Computed values

formula, space group, case, functional, CBM effective mass [m_0]
N3Na3W, "Cc, #9", +1.5% biaxial strain in the (010) plane, DFT (r2SCAN), 0.73